Relaxed structures from a DFT study of one Hf atom on free-standing monolayer 1T-TiS2 with one S vacancy in the upper face

They can include metastable forms and reference structures, such as a clean host or a free molecule. Learned potentials proposed many of the starting structures, and made any amorphous part.

A slab (HfS31Ti16, net moment 1 μB), relaxed in r2SCAN+rVV10:
48
Lattice="13.645 0 0 -6.8225 11.8169 0 0 0 17" pbc="T T F"
Hf 11.917 0.998 6.451
S 3.561 2.044 7.538
S 10.086 2.055 7.53
S 6.833 7.711 7.538
S 0.048 1.97 7.642
S 5.141 4.91 7.65
S -3.405 7.871 7.631
S -0.002 7.879 7.629
S -1.697 10.83 7.631
S 5.141 10.79 7.641
S 6.834 1.979 7.651
S -1.703 4.94 7.669
S 1.703 4.942 7.665
S 8.525 4.909 7.65
S 3.394 7.871 7.665
S 1.693 10.822 7.668
S -5.175 10.866 7.708
Ti 2.068 1.098 8.887
Ti 6.905 9.477 8.887
Ti 1.705 6.893 9.04
Ti -1.716 6.959 9.032
Ti -3.399 9.841 9.034
Ti -0.062 9.824 9.033
Ti 8.379 0.924 9.139
Ti 5.216 0.996 9.085
Ti 11.648 1.153 9.069
Ti 6.839 3.93 9.125
Ti 3.468 4.017 9.096
Ti -0.003 4.092 9.135
Ti 10.212 4.099 9.139
Ti 5.078 6.805 9.096
Ti 8.568 6.802 9.085
Ti 3.277 9.774 9.134
S 3.388 0.014 10.442
S 1.677 2.864 10.383
S 5.181 8.933 10.382
S 8.504 8.876 10.442
S -1.693 2.978 10.485
S 5.121 2.957 10.502
S 8.535 2.95 10.477
S -0.008 5.946 10.508
S 3.378 5.928 10.523
S 6.822 5.904 10.502
S -3.383 5.965 10.549
S -1.735 8.88 10.482
S 1.669 8.851 10.508
S -0.035 11.764 10.549
S 3.397 11.794 10.485

A slab (HfS31Ti16, net moment 2 μB), relaxed in r2SCAN+rVV10:
48
Lattice="13.645 0 0 -6.8225 11.8169 0 0 0 17" pbc="T T F"
Hf 3.401 0.024 6.52
S 3.553 2.209 7.349
S 10.095 2.051 7.473
S 6.81 7.734 7.493
S -1.645 10.777 7.526
S 6.831 2.01 7.566
S 1.669 4.936 7.557
S 8.519 4.927 7.581
S -1.708 4.95 7.606
S 5.159 4.964 7.563
S -3.403 7.9 7.633
S 0.01 7.889 7.626
S 3.402 7.858 7.599
S -5.221 10.826 7.59
S 1.697 10.809 7.611
S 5.175 10.862 7.642
S 0.003 1.914 7.662
Ti 1.995 1.187 8.823
Ti 11.641 1.163 8.782
Ti 6.713 9.492 8.829
Ti 8.403 0.994 9.028
Ti 5.171 1.084 9.038
Ti -0.016 3.914 9.022
Ti 3.392 3.97 8.976
Ti 10.184 4.048 9.035
Ti 1.726 6.828 8.985
Ti 5.03 6.77 9.018
Ti 8.567 6.81 9.042
Ti -1.652 6.859 9.033
Ti 3.447 9.865 8.989
Ti 6.829 3.968 9.052
Ti 0.192 9.755 9.118
Ti -3.419 9.718 9.156
S 3.352 0.041 10.351
S 10.282 0.053 10.355
S 11.922 2.885 10.371
S 1.735 2.965 10.386
S 5.11 2.986 10.418
S 8.51 2.96 10.428
S 0.008 5.885 10.439
S 6.813 5.904 10.443
S 5.151 8.848 10.397
S -1.702 8.877 10.446
S 8.429 8.923 10.394
S -0.037 11.795 10.422
S -3.387 5.924 10.48
S 3.391 5.913 10.462
S 1.775 8.842 10.479

A slab (HfS31Ti16, net moment 2 μB), relaxed in r2SCAN+rVV10:
48
Lattice="13.645 0 0 -6.8225 11.8169 0 0 0 17" pbc="T T F"
Hf -6.82 11.815 6.484
S 3.563 2.065 7.486
S 10.07 2.064 7.471
S 6.815 7.699 7.487
S -5.043 10.789 7.547
S 6.814 2.004 7.594
S -0.007 2.052 7.552
S 5.13 4.916 7.608
S 8.494 4.914 7.594
S -1.717 4.953 7.592
S 1.702 4.963 7.619
S -3.385 7.852 7.598
S 0.006 7.875 7.619
S 3.375 7.861 7.619
S -1.67 10.822 7.598
S 1.674 10.827 7.592
S 5.042 10.796 7.553
Ti 2.063 1.186 8.85
Ti 11.576 1.195 8.836
Ti 6.826 9.437 8.851
Ti 5.232 0.971 9.038
Ti 8.411 0.983 9.029
Ti 10.176 4.041 9.029
Ti 8.597 6.8 9.039
Ti -1.694 6.896 9.03
Ti 1.682 6.906 9.026
Ti -3.191 9.721 9.048
Ti 0.004 9.836 9.03
Ti 6.819 3.941 9.099
Ti 3.457 4.041 9.057
Ti -0.033 4.157 9.054
Ti 5.052 6.802 9.057
Ti 3.206 9.767 9.054
S 3.351 0.005 10.336
S 10.29 0.018 10.343
S 1.674 2.889 10.339
S 11.952 2.896 10.342
S 5.157 8.922 10.34
S 8.494 8.913 10.336
S 5.113 2.951 10.45
S 8.528 2.954 10.444
S -3.396 5.916 10.493
S 0.011 5.933 10.509
S 3.389 5.921 10.503
S 6.823 5.913 10.45
S -1.668 8.841 10.516
S 1.69 8.841 10.509
S 0.001 11.8 10.493

A slab (HfS31Ti16, net moment 2 μB), relaxed in r2SCAN+rVV10:
48
Lattice="13.645 0 0 -6.8225 11.8169 0 0 0 17" pbc="T T F"
S -5.174 10.4 6.648
S 3.698 2.303 6.909
S 6.814 7.575 6.951
S 5.125 10.861 6.989
S 6.857 2.064 7.147
S 10.106 2.062 7.064
S -3.419 7.697 7.085
S -0.06 7.91 7.12
S 3.376 7.857 7.054
S 1.589 10.887 7.069
S 8.565 4.833 7.215
S 1.69 4.927 7.225
S 5.204 4.965 7.177
S -1.925 10.973 7.165
S -1.69 4.856 7.268
Ti 2.394 0.563 7.493
S 0.303 1.754 7.558
Ti 6.78 9.465 8.08
Ti 11.626 0.97 8.263
Ti -3.491 9.57 8.419
Ti 3.332 9.844 8.38
Ti 5.234 1.181 8.538
Ti 1.693 7.039 8.52
Ti -0.113 9.918 8.477
Ti 8.42 0.989 8.585
Ti 3.531 4.14 8.59
Ti 8.574 6.713 8.631
Ti -1.694 6.89 8.584
Ti 5.072 6.873 8.569
Ti 10.234 3.92 8.699
Ti 6.883 3.987 8.71
Ti 0.044 4.204 8.7
S 2.871 0.094 9.715
S 8.363 8.91 9.779
S 5.177 8.991 9.762
Hf 0.753 1.454 9.902
S -1.802 8.93 9.918
S 1.661 8.979 9.887
S 3.458 11.795 9.853
S 6.746 0 9.965
S -1.523 2.646 10.038
S 5.069 2.983 10.037
S 6.798 5.95 10.047
S 3.398 6.089 9.996
S 8.54 2.907 10.077
S -3.384 5.903 10.074
S 0.002 6.057 10.075
S 1.82 3.426 10.352

A slab (HfS31Ti16, net moment 2 μB), relaxed in r2SCAN+rVV10:
48
Lattice="13.645 0 0 -6.8225 11.8169 0 0 0 17" pbc="T T F"
S 3.864 2.352 6.619
S -5.311 10.347 6.584
S 1.846 5.03 6.932
S -3.441 7.676 6.893
S -0.045 7.909 6.935
S -1.897 10.935 6.885
Ti 2.488 0.585 7.037
S 0.6 2.018 7.007
S -1.716 4.785 7.025
S 8.522 4.803 7.039
S 6.788 7.655 7
S 6.915 2.019 7.061
S 5.251 5.024 7.107
S 3.429 8.08 7.19
S 1.725 10.818 7.245
S 10.223 1.809 7.326
Ti -3.503 9.624 8.187
Ti 5.173 1.16 8.335
Ti 0.158 4.136 8.291
Ti -1.713 6.853 8.332
Ti 1.643 6.943 8.347
Ti -0.287 9.887 8.326
Ti 3.529 4.083 8.389
Ti 6.97 9.444 8.351
Ti 10.155 4.023 8.472
Ti 8.569 6.724 8.493
Ti 6.865 3.977 8.596
Ti 5.101 6.896 8.596
S 5.805 11.508 8.618
Ti 8.227 0.92 8.657
Ti 3.082 9.732 8.871
S 2.914 0.135 9.313
Ti 11.091 1.173 9.274
Hf 0.722 1.371 9.299
S -1.859 8.824 9.731
S 0.007 5.959 9.789
S -5.087 8.816 9.823
S 5.051 2.95 9.867
S -3.325 5.879 9.901
S 3.372 5.974 9.857
S 5.16 8.861 9.904
S -0.336 11.736 9.889
S 8.587 2.942 9.996
S 1.822 3.354 10.024
S 6.839 5.894 9.987
S 1.414 8.764 9.974
S -1.32 2.898 10.074
S 2.887 11.623 10.416

A slab (HfS31Ti16, net moment 2 μB), relaxed in r2SCAN+rVV10:
48
Lattice="13.645 0 0 -6.8225 11.8169 0 0 0 17" pbc="T T F"
S 0.763 2.569 6.325
S 10.443 2.082 6.352
S -1.537 5.093 6.864
S 8.503 4.923 7.026
Hf 12.631 1.161 7.058
S 3.865 2.138 7.072
S 2.035 5.205 7.171
S 6.753 7.832 7.21
S -3.393 7.975 7.157
S -5.811 11.233 7.189
S 5.29 4.996 7.294
S 0.155 8.021 7.381
S -1.649 10.774 7.419
S 6.982 1.762 7.629
S 3.426 8.026 7.592
S 4.778 10.841 7.703
S 1.682 11.037 7.908
Ti 2.092 1.312 8.145
Ti 10.353 4.035 8.092
Ti 0.286 4.079 8.174
Ti 10.207 0.97 8.457
Ti -1.619 6.822 8.473
Ti 8.602 6.839 8.562
Ti 6.731 9.582 8.591
Ti 6.902 3.922 8.671
Ti 3.627 4.072 8.707
Ti -3.276 9.694 8.747
Ti 5.019 0.937 8.817
Ti 1.767 6.933 8.83
Ti 5.12 6.837 8.855
Ti -0.067 9.788 8.98
S 12.236 2.324 9.141
Ti 3.303 9.8 9.362
Ti 7.931 0.825 9.642
S 1.711 2.955 9.739
S 3.053 0.022 9.845
S 9.012 2.913 9.786
S -3.273 5.73 9.788
S -0.036 5.704 9.897
S 8.475 8.882 9.961
S 7.026 5.837 10.102
S 5.233 2.986 10.161
S -1.842 8.648 10.161
S 3.453 5.865 10.255
S 5.259 8.848 10.32
S 1.542 8.697 10.466
S -0.581 11.542 10.642
S 3.136 11.757 10.675

A slab (HfS31Ti16, net moment 2 μB), relaxed in r2SCAN+rVV10:
48
Lattice="13.645 0 0 -6.8225 11.8169 0 0 0 17" pbc="T T F"
S 4.769 11.095 6.646
S 6.965 7.462 6.912
S 0.016 1.945 6.99
S 9.976 2.125 6.951
S 3.554 2.035 7.063
S -1.707 4.964 7.052
S 1.807 4.996 7.067
S 0.049 7.914 7.114
S 1.551 10.923 7.085
S 6.728 1.987 7.213
S 8.522 4.829 7.185
S 5.181 4.851 7.151
S -3.409 7.892 7.226
S 3.641 7.997 7.164
S -1.779 10.852 7.265
Ti 6.105 9.459 7.494
S -5.463 10.676 7.557
Ti 11.624 1.204 8.084
Ti 1.848 1.263 8.258
Ti 0.03 4.009 8.378
Ti 3.204 10.046 8.419
Ti 5.223 6.697 8.544
Ti -1.577 6.839 8.519
Ti 1.811 6.954 8.47
Ti 8.353 1.032 8.627
Ti 3.469 4.031 8.584
Ti 10.242 3.987 8.572
Ti 8.641 6.697 8.597
Ti -0.01 9.843 8.585
Ti 5.115 0.999 8.695
Ti 6.84 3.867 8.714
Ti -3.21 9.685 8.701
S 5.46 9.277 9.717
S 10.354 0.114 9.782
S -1.628 2.837 9.763
S 1.659 2.924 9.848
S 0.112 5.892 9.885
S 1.802 8.914 9.921
Hf -5.951 10.437 9.9
S 8.575 2.954 10.05
S -3.258 5.828 10
S 6.869 5.935 10.041
S 3.44 5.975 9.961
S -3.783 11.814 10.036
S 5.067 2.967 10.075
S -1.592 8.786 10.072
S -0.025 11.795 10.075
S -4.775 8.528 10.354

A slab (HfS31Ti16, net moment 1 μB), relaxed in r2SCAN+rVV10:
48
Lattice="13.645 0 0 -6.8225 11.8169 0 0 0 17" pbc="T T F"
S 10.113 2.012 6.592
S 1.71 10.728 6.64
S 5.065 10.747 6.623
S -1.539 10.815 6.608
S 6.79 2.04 6.661
S 3.477 1.997 6.828
S 8.565 4.777 6.798
S 0.117 1.831 6.911
S 5.136 4.932 6.946
S 0.049 7.684 6.863
S 3.476 7.721 6.931
S -5.055 10.713 6.925
S -1.616 4.768 6.977
S 1.742 4.803 6.95
S -3.431 7.776 6.968
S 6.914 7.922 7.177
Ti 11.765 0.974 7.792
Ti 8.436 0.95 7.946
Ti -3.045 9.93 7.974
Ti 0.118 9.738 8.148
Ti 3.289 9.737 8.115
Ti 6.631 10.062 8.147
Ti 1.959 0.941 8.224
Ti 5.252 1.033 8.171
Ti 8.582 6.505 8.209
Ti 6.823 3.824 8.317
Ti 10.239 3.794 8.295
Ti -1.696 6.798 8.322
Ti 1.706 6.798 8.35
Ti 0.092 3.834 8.365
Ti 3.447 3.91 8.406
Ti 5.176 6.751 8.382
S 3.175 11.799 9.429
S -3.16 11.694 9.549
S 0.059 11.759 9.499
S 8.542 2.788 9.613
S -1.681 8.851 9.587
S 12.034 2.449 9.736
S 1.789 2.794 9.749
S 5.166 2.85 9.724
S 10.254 5.786 9.723
S 1.718 8.809 9.661
S 0.011 5.785 9.764
S 6.901 5.847 9.764
S 3.458 5.869 9.8
S 5.102 9.206 9.834
S -6.025 11.314 10.006
Hf 5.349 11.715 10.408

A slab (HfS31Ti16, net moment 2 μB), relaxed in r2SCAN+rVV10:
48
Lattice="13.645 0 0 -6.8225 11.8169 0 0 0 17" pbc="T T F"
S 0.403 2.143 6.652
S 9.8 2.055 6.911
S 3.676 2.117 6.957
S -5.145 10.829 6.993
S 1.861 5.009 7.096
S 6.805 7.723 7.073
S -3.402 7.75 7.075
S 0.001 7.812 7.129
S -1.667 10.816 7.06
S 6.74 2.032 7.184
S -1.719 4.67 7.167
S 8.431 4.909 7.155
S 5.172 5.004 7.225
S 1.71 10.821 7.226
S 3.461 7.929 7.278
Ti 11.96 1.794 7.492
S 5.156 11.206 7.561
Ti 2.054 1.143 8.085
Ti 6.996 9.588 8.268
Ti 0.269 4.008 8.431
Ti -3.369 9.784 8.392
Ti 10.008 3.94 8.543
Ti -1.721 6.762 8.483
Ti -0.128 9.762 8.525
Ti 5.153 0.958 8.575
Ti 8.293 0.99 8.586
Ti 3.538 4.072 8.643
Ti 8.576 6.797 8.596
Ti 1.694 6.899 8.592
Ti 6.753 3.968 8.715
Ti 5.135 6.903 8.711
Ti 3.152 9.755 8.702
S 12.123 2.446 9.717
S 1.743 2.788 9.787
S -3.556 11.807 9.768
S -0.013 5.798 9.928
S -1.783 8.771 9.898
S -5.124 8.915 9.86
Hf 5.189 11.747 9.905
S 8.522 2.901 10.041
S 10.269 5.844 9.974
S 5.29 9.182 10.04
S -0.15 11.725 10.001
S 5.089 2.917 10.053
S 3.399 5.939 10.082
S 6.853 5.945 10.088
S 1.576 8.797 10.079
S 2.947 11.69 10.348

A slab (HfS31Ti16, net moment 2 μB), relaxed in r2SCAN+rVV10:
48
Lattice="13.645 0 0 -6.8225 11.8169 0 0 0 17" pbc="T T F"
S 0.516 2.049 6.584
S 9.675 2.174 6.62
S -1.701 4.713 6.886
S 1.892 5.003 6.894
S -0.006 7.828 6.936
S 1.541 10.905 6.933
Ti 11.892 1.862 7.034
S 3.62 2.056 7.002
S 5.222 4.985 7.043
S 3.532 7.942 7.026
S 4.772 11.329 7.005
S 6.666 2.04 7.108
S 8.437 4.982 7.063
S -3.412 7.906 7.246
S -1.892 10.753 7.19
S 6.963 7.948 7.322
Ti 0.238 3.973 8.188
Ti 10.05 3.903 8.336
Ti -1.6 6.63 8.327
Ti 1.741 6.908 8.333
Ti -0.015 9.772 8.348
Ti 3.156 9.889 8.293
Ti 8.34 1.017 8.392
Ti 1.981 1.317 8.352
Ti 3.536 4.063 8.496
Ti 5.079 6.791 8.476
Ti 5.12 0.973 8.598
Ti 6.766 3.961 8.598
S -6.047 11.093 8.609
Ti 8.733 6.67 8.659
Ti -3.148 9.625 8.87
S 12.068 2.457 9.313
Ti 7.085 9.023 9.267
Hf 5.275 11.759 9.296
S 0.107 5.798 9.731
S 1.726 3.006 9.825
S 1.655 8.846 9.791
S 3.389 0.044 9.906
S 8.564 2.902 9.87
S -3.174 5.66 9.89
S 3.39 6 9.905
S -0.039 11.756 9.858
S 5.118 2.979 9.988
S 6.801 5.969 9.998
S -1.477 8.665 9.975
S 3.007 11.72 10.022
S 4.974 9.223 10.068
S -4.69 8.513 10.416

A slab (HfS31Ti16, net moment 2 μB), relaxed in r2SCAN+rVV10:
48
Lattice="13.645 0 0 -6.8225 11.8169 0 0 0 17" pbc="T T F"
S 4.302 11.055 6.11
S 9.87 2.155 6.622
S 8.49 4.847 6.776
S 3.303 7.89 6.764
S 1.293 10.942 6.839
S 5.065 4.922 6.892
S 7.003 7.907 6.876
S 6.594 2.047 6.98
S 1.667 4.893 7.001
S -1.601 4.973 6.971
S -0.053 7.953 7.033
S 0.032 0.966 7.13
S 3.41 1.932 7.113
Hf 6.264 10.223 7.161
S -3.279 8.071 7.269
S -1.881 10.833 7.38
Ti 11.423 1.113 7.836
Ti 3.062 9.999 7.962
S -5.144 10.466 8.031
Ti 5.001 6.879 8.11
Ti 10.272 3.928 8.239
Ti 8.836 6.6 8.152
Ti 8.294 1.115 8.324
Ti 1.739 6.982 8.313
Ti 6.792 3.969 8.355
Ti 3.419 4.02 8.463
Ti 0.013 4.148 8.493
Ti -1.632 6.929 8.493
Ti -0.053 9.898 8.533
Ti 2.01 1.038 8.607
Ti 5.174 1.024 8.66
Ti -3.239 9.785 9.213
S 5.231 9.434 9.253
Ti 7.404 8.597 9.364
S 10.179 0.066 9.455
S 11.947 2.74 9.47
S 6.903 6.261 9.641
S 8.509 3.041 9.716
S 3.502 6.1 9.747
S 1.846 8.942 9.706
S 1.634 2.935 9.848
S 10.272 5.789 9.776
S 5.158 3.168 9.894
S 0.114 5.901 9.883
S 6.902 0.053 9.957
S -1.413 8.679 10.143
S 3.509 0.166 10.226
S -4.63 8.877 10.89

A slab (HfS31Ti16, net moment 2 μB), relaxed in r2SCAN+rVV10:
48
Lattice="13.645 0 0 -6.8225 11.8169 0 0 0 17" pbc="T T F"
S 4.217 11.199 6.326
S 6.62 8.005 6.354
S 3.178 7.942 6.872
S 5.129 4.907 7.026
S 9.858 2.28 7.073
Hf 6.322 10.36 7.06
S -0.003 1.175 7.192
S 3.487 1.934 7.214
S 1.607 4.897 7.162
S 1.295 10.978 7.173
S 6.673 2.088 7.302
S -1.687 5 7.416
S -0.203 7.94 7.381
S 8.625 5.17 7.629
S -1.841 10.772 7.598
S -4.958 10.543 7.706
S -3.576 7.761 7.91
Ti 11.459 1.159 8.144
Ti 4.968 6.949 8.09
Ti 3.145 10.026 8.173
Ti 1.705 7.008 8.477
Ti 7.712 8.364 8.459
Ti 1.979 1.043 8.592
Ti 3.418 4.038 8.562
Ti 8.311 1.106 8.709
Ti 6.802 4.016 8.677
Ti 0.054 4.135 8.749
Ti 10.323 3.886 8.816
Ti -0.06 9.886 8.84
Ti 5.163 1.017 8.862
Ti -1.626 6.868 8.988
S 5.51 9.433 9.14
Ti -3.306 9.779 9.364
Ti 8.961 6.46 9.645
S 10.23 0.008 9.741
S 3.497 6.122 9.785
S 6.612 6.351 9.786
S 12.092 2.638 9.851
S 1.9 8.937 9.904
S 1.712 2.903 9.961
S 5.074 3.169 10.103
S 8.434 3.043 10.167
S 0.254 5.901 10.164
S 3.35 0.135 10.32
S 6.835 0.061 10.26
S -1.48 8.804 10.472
S -2.883 5.548 10.644
S -4.935 8.661 10.674

A slab (HfS31Ti16), relaxed in r2SCAN+rVV10:
48
Lattice="13.645 0 0 -6.8225 11.8169 0 0 0 17" pbc="T T F"
S -0.687 2.007 6.571
S 9.718 2.446 6.623
Ti 10.747 0.452 6.798
S 1.716 4.808 6.948
S -1.914 5.101 6.86
S 3.488 7.789 6.946
S 0.027 7.917 6.935
S 1.885 10.918 6.875
S 5.162 4.91 7.026
S 5.485 10.563 6.984
S 6.735 2.065 7.055
S 8.364 5.115 7.14
S 6.873 7.736 7.142
S 3.516 1.868 7.223
S -3.466 8.081 7.255
S -1.738 10.827 7.267
Ti -0.245 4.06 8.108
S -5.457 11.331 8.133
Ti 3.532 4.05 8.348
Ti 1.695 6.836 8.296
Ti 3.505 9.674 8.334
Ti 8.461 1.192 8.369
Ti 10.131 4.079 8.384
Ti -1.649 6.935 8.374
Ti 0.234 9.879 8.35
Ti 6.809 4.025 8.605
Ti 5.073 6.785 8.567
Ti 6.785 9.407 8.606
Ti 5.442 0.974 8.657
Hf 12.995 1.024 8.667
Ti 8.593 6.873 8.707
Ti -3.118 9.771 8.894
Ti 2.6 1.11 9.119
S 10.626 0.198 9.211
S 11.852 3.056 9.67
S -0.008 5.844 9.702
S 1.811 8.79 9.749
S 1.135 2.658 9.787
S 8.568 2.987 9.885
S 3.284 5.83 9.861
S -3.313 5.914 9.924
S 0.321 11.742 9.887
S 5.006 2.976 9.952
S -1.414 8.779 9.98
S 5.061 8.84 9.988
S 6.794 5.888 10.05
S -5.102 8.843 10.092
S -2.891 11.673 10.429

A slab (HfS31Ti16, net moment 2 μB), relaxed in r2SCAN+rVV10:
48
Lattice="13.645 0 0 -6.8225 11.8169 0 0 0 17" pbc="T T F"
S -0.422 2.347 6.38
S 9.851 2.115 6.684
S 1.738 4.953 6.82
S -2.007 5.096 6.81
S -0.036 7.862 6.965
S 1.714 10.748 7.01
S 5.111 4.907 7.121
S 8.308 5.012 7.123
S 3.523 7.917 7.055
S 6.679 1.936 7.166
S 6.102 11.11 7.176
S -3.516 8.05 7.324
S 6.883 8.013 7.36
S -1.789 10.672 7.368
S 3.312 1.506 7.534
Ti 11.526 1.243 7.831
Hf 0.964 1.11 7.923
Ti -0.184 4.109 8.021
Ti 10.04 4.06 8.35
Ti 1.678 6.871 8.31
Ti 8.457 0.923 8.38
Ti 3.308 4.107 8.389
Ti -1.692 6.806 8.371
Ti 0.155 9.691 8.491
Ti 3.252 9.724 8.53
Ti 6.746 3.899 8.609
Ti 5.085 6.848 8.583
Ti 5.42 0.702 8.732
Ti 8.488 6.906 8.711
Ti 6.809 9.727 9.008
Ti -3.047 9.576 9.08
S 11.868 2.857 9.438
S 10.449 0.059 9.535
S 1.337 3.072 9.592
S -0.029 5.837 9.703
S 8.519 2.917 9.838
S 10.277 5.774 9.904
S 3.299 5.861 9.89
S 1.771 8.712 9.942
Ti 2.947 1.419 9.968
S 4.883 2.87 9.997
S 6.739 5.838 10.04
S 0.313 11.672 10.028
S -5.975 11.767 10.045
S -1.406 8.548 10.122
S 5.02 8.882 10.078
S -5.023 8.734 10.238
S -2.728 11.408 10.62

A slab (HfS31Ti16, net moment 2 μB), relaxed in r2SCAN+rVV10:
48
Lattice="13.645 0 0 -6.8225 11.8169 0 0 0 17" pbc="T T F"
S 0.418 2.347 6.377
S 3.79 2.112 6.686
S -1.743 4.957 6.822
S 2.007 5.093 6.815
S 0.029 7.861 6.966
S -1.716 10.75 7.013
S 8.529 4.909 7.12
S 5.336 5.015 7.127
S -3.528 7.918 7.056
S 6.963 1.937 7.17
S -6.101 11.111 7.177
S 3.509 8.052 7.33
S 6.755 8.014 7.36
S 1.788 10.67 7.372
S 10.325 1.511 7.534
Ti 2.116 1.243 7.836
Hf 12.675 1.11 7.92
Ti 0.176 4.099 8.021
Ti -1.688 6.866 8.312
Ti 5.187 0.927 8.384
Ti 3.606 4.059 8.352
Ti 10.328 4.102 8.393
Ti 1.68 6.803 8.365
Ti -3.255 9.724 8.534
Ti -0.163 9.693 8.491
Ti 6.905 3.9 8.613
Ti 8.558 6.851 8.586
Ti 8.228 0.7 8.734
Ti 5.159 6.905 8.714
Ti 6.833 9.729 9.005
Ti 3.043 9.573 9.087
S 1.776 2.858 9.439
S 3.194 0.06 9.537
S -1.34 3.069 9.588
S 0.023 5.834 9.704
S 5.125 2.916 9.838
S 3.362 5.773 9.901
S -3.302 5.864 9.892
S -1.772 8.709 9.945
Ti 10.694 1.421 9.967
S 8.757 2.871 10.001
S 6.903 5.84 10.045
S -0.319 11.669 10.028
S 5.969 11.767 10.042
S 1.4 8.544 10.123
S -5.024 8.884 10.079
S 5.02 8.733 10.24
S 2.72 11.41 10.623

A slab (HfS31Ti16, net moment 2 μB), relaxed in r2SCAN+rVV10:
48
Lattice="13.645 0 0 -6.8225 11.8169 0 0 0 17" pbc="T T F"
S -0.603 2.564 6.11
S 9.891 2.192 6.624
S 6.871 2.04 6.778
S 1.642 5.01 6.763
S -2.007 5.227 6.839
S 3.478 1.798 6.875
S 5.094 4.97 6.891
S 8.347 5.082 6.981
S -0.092 7.887 7.032
S 3.417 7.927 7
S 1.715 10.718 6.971
S 6.855 7.897 7.112
S 6.003 11.307 7.128
Hf 1.102 1.282 7.159
S -1.808 10.622 7.269
S -3.499 8.03 7.379
Ti 11.572 1.369 7.836
Ti -0.307 4.165 7.962
S -4.814 11.041 8.03
Ti 3.369 4.047 8.108
Ti 5.523 0.865 8.152
Ti 8.557 0.956 8.241
Ti 10.002 4.075 8.325
Ti 1.643 6.819 8.312
Ti 6.782 3.95 8.359
Ti 5.051 6.846 8.463
Ti -1.779 6.914 8.533
Ti 3.237 9.729 8.493
Ti 0.006 9.766 8.492
Ti 6.928 9.557 8.604
Ti 8.523 6.824 8.66
Ti -3.272 9.733 9.213
S 1.267 2.568 9.252
Ti 3.078 1.105 9.362
S 10.424 0.1 9.468
S 11.855 2.968 9.456
S 4.851 2.708 9.642
S 8.444 2.926 9.718
S 0 5.747 9.705
S 3.291 5.732 9.744
S 6.944 0.026 9.776
S 5.097 8.935 9.847
S 6.658 5.767 9.895
S 1.769 8.766 9.883
S 10.227 5.814 9.958
S -1.402 8.702 10.143
S 8.433 8.698 10.225
S -3.178 11.39 10.89

A slab (HfS31Ti16, net moment 2 μB), relaxed in r2SCAN+rVV10:
48
Lattice="13.645 0 0 -6.8225 11.8169 0 0 0 17" pbc="T T F"
S -0.31 2.285 6.645
S 10.151 2.027 6.927
S 3.492 7.846 6.924
S -0.014 7.859 6.95
S 1.762 10.835 6.924
S 5.12 4.837 7.038
S 1.692 4.878 6.959
S -1.827 4.986 6.999
S 5.52 10.816 6.962
Hf 0.865 0.376 7.099
S 6.756 1.899 7.079
S 8.448 4.921 7.114
S 6.9 7.889 7.15
S -3.456 7.976 7.236
S -1.795 10.7 7.218
S 3.099 1.536 7.285
Ti 11.769 1.129 8.298
Ti 1.72 6.946 8.285
Ti 3.444 9.814 8.304
Ti 8.569 0.971 8.413
Ti -0.081 4.116 8.403
Ti -1.681 6.827 8.427
Ti 5.091 6.782 8.414
Ti 0.207 9.781 8.372
Ti 6.749 3.86 8.529
Ti 10.137 3.975 8.48
Ti 3.337 4.115 8.456
Ti 5.354 0.768 8.582
Ti 8.531 6.804 8.62
Ti 6.712 9.55 8.739
Ti -3.064 9.608 8.915
S 0.377 0.137 9.442
Ti 2.454 1.353 9.508
S 3.515 11.778 9.733
S 4.921 2.817 9.837
S -1.676 2.921 9.773
S 0.038 5.985 9.815
S 3.38 5.962 9.848
S 1.832 8.826 9.786
S 8.511 2.9 9.885
S -3.378 5.85 9.947
S 6.753 5.818 9.932
S 5.006 8.778 9.935
S 0.186 11.707 9.915
S -1.416 8.688 10.049
S -5.101 8.869 10.008
S 1.595 3.351 10.088
S -3.031 11.534 10.355

A slab (HfS31Ti16, net moment 2 μB), relaxed in r2SCAN+rVV10:
48
Lattice="13.645 0 0 -6.8225 11.8169 0 0 0 17" pbc="T T F"
S -1.762 5.077 6.602
S 6.851 7.748 6.584
S -3.318 7.935 6.638
S -5.01 10.824 6.637
S 8.495 4.863 6.651
S 10.192 2.022 6.807
S 5.23 5.026 6.787
S 6.835 1.996 6.903
S 0.08 2.081 6.932
S 0.145 8.017 6.852
S 1.796 10.919 6.926
S -1.6 10.963 6.921
S 5.183 10.999 6.903
S 1.807 4.955 6.957
S 3.503 8.028 6.963
S 3.326 2.014 7.198
Ti 6.909 9.699 7.782
Ti 8.619 6.835 7.943
Ti -0.25 4.215 7.973
Ti -1.659 7.057 8.142
Ti -3.254 9.8 8.122
Ti 1.613 0.712 8.157
Ti 11.845 1.228 8.216
Ti 10.144 4.042 8.162
Ti 3.724 4.18 8.197
Ti 5.278 1.128 8.333
Ti 6.942 4.012 8.306
Ti 1.782 6.948 8.306
Ti 5.24 6.975 8.283
Ti 0.08 9.907 8.339
Ti 3.434 9.983 8.339
Ti 8.566 1.043 8.379
S -4.986 8.665 9.426
S -1.721 3.237 9.548
S -3.385 5.993 9.497
S 0.004 5.944 9.582
S 6.962 6.003 9.602
S 10.331 0.147 9.735
S 5.152 3.058 9.74
S 8.598 3.054 9.709
S 3.508 5.985 9.709
S -1.659 8.906 9.662
S 1.808 8.943 9.749
S 5.503 9.179 9.721
S 6.832 0.076 9.782
S -3.74 11.609 9.851
S 0.025 0.933 10.009
Hf -6.026 10.577 10.416
